At the ωB97X-D3(BJ) level, the homogeneous gas-phase silylation step Al(C2H5)3 + SiH4 → Al(C2H5)2(SiH3) + C2H6 shows a ΔS‡(298 K, 1 bar) relative to separated reactants on the singlet surface of -137.1 J/(mol K) and a ΔZPE‡ (singlet, relative to separated reactants) of 4.0 kJ/mol.
At the DFT-r2SCAN level, one He atom captured by the Ni monovacancy in NiSi (Pnma) (He coordinated by 6 Si and 4 Ni) shows a partial charge on helium from Bader analysis of -0.13 e and a QTAIM atomic basin volume of He of 4.7 Å3.
According to RPBE-D3//r2SCAN+rVV10, H2S adsorbed on the clean m-ZrO2(001) surface (coverage 0.93 per nm², reacted: split into SH (on Zr) and H (on O), 1 S-H bond opened) (remark: not checked against measurements; the surface is metastable, as it has a lower form; other products may be lower) has a reactive adsorption energy E_ads vs. gas-phase adsorbate (more negative = stronger binding) of -1.68 eV.
At the PBEsol ΔSCF on r2SCAN+rVV10 geometries level, a C atom (in C9H23HfN2O; bonded to 3 H and N; 3.0 Å above the adsorbate-free surface's top heavy atom) of the adsorbed product of the step O-Hf(NEtMe)3* + iPrOH → O-Hf(NEtMe)2(OiPr)* + HNEtMe (earlier: Hf(NEtMe)4 binds at O-H and loses NEtMe as HNEtMe) on silanol-terminated SiO2 (α-cristobalite, (101) face) with 4.9 single ≡Si–OH sites per nm² (surface coverage 0.61 nm⁻²) (remark: its lab check passed, but had no case like this; the product may have lower forms) shows a C 1s core-electron binding energy (CEBE) from the adsorbate-free substrate's vacuum level on a scale anchored to one measured line of 290.97 eV.